Simulation summary

crystal; symmetry; theory; remark; result; experiment
table salt; -; r2SCAN+rVV10; -; "highest zone-center phonon frequency with LO-TO splitting 269 cm-1; ν_LO(Γ) 269 cm-1"; zone-centre LO phonon = 264 cm⁻¹ (rock-salt, single crystal, from assignment of second-order Raman spectra)
rock-salt YbS; Fm-3m; B3LYP; -; "highest zone-center phonon frequency with LO-TO splitting 260 cm-1; ν_LO(Γ) 260 cm-1"; zone-centre LO phonon = 272 cm⁻¹ (300 K)
calomel (dimercury dichloride); -; PBEsol, harmonic, on the crystal relaxed again in that; -; highest zone-center phonon frequency with LO-TO splitting 280 cm-1; -
delafossite CuGaO2; R-3m; r2SCAN+D3; -; highest zone-center phonon frequency with LO-TO splitting 765 cm-1; -
cubic BZO; Pm-3m; r2SCAN+rVV10; -; highest zone-center phonon frequency with LO-TO splitting 704 cm-1; -
1T-titanium diselenide; -; rVV10; the same as without the splitting, since it is a metal in rVV10; highest zone-center phonon frequency with LO-TO splitting 279 cm-1; -
Ti3GeC2 MAX phase; -; r2SCAN+D4; the same as without the splitting, since it is a metal in r²SCAN+D4; highest zone-center phonon frequency with LO-TO splitting 681 cm-1; -
B1 potassium bromide; -; PBE+D3; -; "highest zone-center phonon frequency with LO-TO splitting 163 cm-1; ν_LO(Γ) 163 cm-1"; zone-centre LO phonon = 163 cm⁻¹ (rock-salt, single crystal, from assignment of second-order Raman spectra)
B2 thallous chloride; -; LDA; -; "highest zone-center phonon frequency with LO-TO splitting 168 cm-1; ν_LO(Γ) 168 cm-1"; zone-centre LO phonon = 158 cm⁻¹ (infrared reflectivity oscillator fit)
layered lithium cobaltate; -; r2SCAN+rVV10; -; highest zone-center phonon frequency with LO-TO splitting 693 cm-1; -
Cs2HfF6; P-3m1; r2SCAN+rVV10; -; highest zone-center phonon frequency with LO-TO splitting 586 cm-1; -
wulfenite (lead(II) molybdate); -; revPBE; -; highest zone-center phonon frequency with LO-TO splitting 855 cm-1; -